Calculated properties

Within r²SCAN+rVV10, an N atom (bonded to H and 2 C, and to Zr of the surface) of intact adsorbed HNMe2 on hydroxylated monoclinic ZrO2(-111) surface (4.5 bridging OH/nm²) (adsorbed at an areal density of 0.75/nm²) is found to have an internuclear distance of the nitrogen-hydrogen bond of 1.02 Å, an internuclear distance of the nitrogen-carbon bond of 1.47 Å, a d(N–Zr_surf) of 2.46 Å and a vertical offset Δz from the highest non-H atom of the pre-adsorption surface of 0.9 Å. Within r²SCAN+rVV10, a surface N atom (bonded to H and 3 Ti, and to Ti of the adsorbate; level with the adsorbate-free surface's top heavy atom; one of 2 alike) beside the adsorbed product of the step N-Ti(NEtMe)3* + NH3 → N-Ti(NH2)(NEtMe)2* + HNEtMe (earlier: Ti(NEtMe)4 binds at N-H and loses NEtMe as HNEtMe) on TiN(111) with a complete NH monolayer at the would-be N positions (adsorbed at an areal density of 1.08/nm²) (remark: an idealized termination; the product may have lower forms) is found to have an internuclear distance of the nitrogen-hydrogen bond of 1.02 Å, a d_min(N–Ti) of 2.03 Å, a largest bond length d(N–Ti) of 2.10 Å and a N(surface)-Ti(adsorbate) bond distance of 2.44 Å. Within r²SCAN+rVV10, an N atom (in C8H21N2Si; bonded to H, C and Si) of reacted SiH2(NHtBu)2 (split into C8H21N2Si (on Si) and H (on Si)) on clean Si(100)-p(2×2) surface with asymmetric dimers (adsorbed at an areal density of 0.42/nm²) (remark: other products may be lower) is found to have an internuclear distance of the nitrogen-hydrogen bond of 1.01 Å, an internuclear distance of the nitrogen-carbon bond of 1.48 Å, an internuclear distance of the nitrogen-silicon bond of 1.70 Å and a vertical offset Δz from the highest non-H atom of the pre-adsorption surface of 3.2 Å. An N atom (in NH; bonded to H, and to O of the surface; accepting an H bond from O) of reacted atomic N (turned into NH (with H from the slab, on O)) on α-cristobalite SiO2(101) with 4.9 single silanols per nm² (coverage 0.61 per nm²) was studied in r²SCAN+rVV10 (remark: other products may be lower), where its internuclear distance of the nitrogen-hydrogen bond equals 1.02 Å, its d(N–O_surf) equals 1.36 Å, its H-to-acceptor distance in the hydrogen bond received from oxygen equals 1.77 Å and its vertical offset Δz from the highest non-H atom of the pre-adsorption surface equals 0.5 Å. An N atom (bonded to H, and to O and 2 Hf of the surface) of intact adsorbed NH on a-HfO2 functionalized with OH at 6.7 groups/nm² (adsorbed at an areal density of 0.84/nm²) was studied in r²SCAN+rVV10 (remark: one small patch, and a learned potential made the glass; a bond of the surface opens), where its internuclear distance of the nitrogen-hydrogen bond equals 1.02 Å, its d(N–O_surf) equals 1.45 Å, its d(N–Hf_surf) equals 2.21 Å and its vertical offset Δz from the highest non-H atom of the pre-adsorption surface equals -2.2 Å. A surface N atom (bonded to H and 3 Ga; level with the adsorbate-free surface's top heavy atom) beside reacted iPrOH (split into C3H7O (on Ga) and H (on N)) on bare GaN(10-10) surface (adsorbed at an areal density of 1.01/nm²) was studied in r²SCAN+rVV10 (remark: other products may be lower), where its internuclear distance of the nitrogen-hydrogen bond equals 1.02 Å, its d_min(N–Ga) equals 1.93 Å and its largest bond length d(N–Ga) equals 1.96 Å. Within r²SCAN+rVV10, an N atom (in C8H21N2Si; bonded to H, C and Si; donating an H bond to O) of reacted SiH2(NHtBu)2 (split into C8H21N2Si (on Cu and O) and OH (with O from the slab, with no bond to the surface)) on bare Cu2O(111) surface (adsorbed at an areal density of 0.81/nm²) (remark: another termination may be more stable; the surface is metastable, as it has a lower form; includes a rearrangement of the slab; other products may be lower) is found to have an internuclear distance of the nitrogen-hydrogen bond of 1.02 Å, an internuclear distance of the nitrogen-carbon bond of 1.47 Å, an internuclear distance of the nitrogen-silicon bond of 1.70 Å, a H···acceptor distance of the hydrogen bond donated to O of 2.21 Å and a vertical offset Δz from the highest non-H atom of the pre-adsorption surface of 2.0 Å.